Simulation summary

Calculations on ordered Cd0.25Hg0.75Te in No. 215 with PBEsol yield an enthalpy of mixing ΔH_mix from the F-43m end members CdTe and HgTe of 3.261 meV/atom.